Simulation summary

Crystal & Symmetry & Method & Remark & Relative total energy (R$\bar{3}$c phase taken as zero) [meV/atom] \\
\hline
cubic perovskite RbPbCl3 & Pm-3m & HISS & doubtful: it includes the strain energy of another functional's geometry & 35.66 \\